DFT results

Within r2SCAN+rVV10, a 2D sheet of TaSSe is found to have a density of states N(E) averaged over approximately E$_{F}$ ± 0.2 eV of 0.786 states/eV per atom.
Within r2SCAN, GaCoF6 (R-3) (-1.5% uniaxial strain along [0001]) (remark: doubtful: the run may have ended in a false, metastable or unconverged electronic or spin state) is found to have a density of states N(E) averaged over approximately E$_{F}$ ± 0.2 eV of 0.648 states/eV per atom.
Within r2SCAN, Hf$_{3}$Pb$_{2}$ (P4/mbm, No. 127) is found to have a density of states N(E) averaged over approximately E$_{F}$ ± 0.2 eV of 0.651 states/eV per atom, a modulus of rigidity (Hill average) of 51.09 GPa, a polycrystalline Young's modulus (Hill) of 132.9 GPa, a C11 of 165.1 GPa, a C12 of 94.58 GPa and a C13 of 82.43 GPa.
Within HSE06, Co$_{5}$AlCu (I4mm, No. 107) (lattice parameters set to Co$_{5}$NiCu values) is found to have a density of states N(E) averaged over approximately E$_{F}$ ± 0.2 eV of 0.317 states/eV per atom, a spin polarization near E$_{F}$ of -38.24 % and a largest single-site spin moment (m$_{max}$) of 1.984 μB.
Within PBEsol, Nb$_{5}$Ta (P$\bar{6}$2m, No. 189) is found to have a density of states N(E) averaged over approximately E$_{F}$ ± 0.2 eV of 1.333 states/eV per atom.
Within HSE06, CaYFe2O5 (P4/mmm) (on the lattice of BaYFe2O5) is found to have a density of states N(E) averaged over approximately E$_{F}$ ± 0.2 eV of 0.061 states/eV per atom, a spin polarization near E$_{F}$ of -100 % and a largest single-site spin moment (m$_{max}$) of 3.941 μB.
Within HSE06, IrPdSi (P4/nmm, No. 129) (lattice parameters set to IrNiSi values) is found to have a density of states N(E) averaged over approximately E$_{F}$ ± 0.2 eV of 0.422 states/eV per atom.
Within AM05, Y3PSb2 (P-3m1) (+1.5% biaxial strain in the (0001) plane) is found to have a density of states N(E) averaged over approximately E$_{F}$ ± 0.2 eV of 0.173 states/eV per atom, an E$_{strained}$ − E$_{unstrained}$ of 4.039 meV/atom and an average in-plane stress (σ$_{xx}$ + σ$_{yy}$)/2 (tensile > 0) of 1.586 GPa.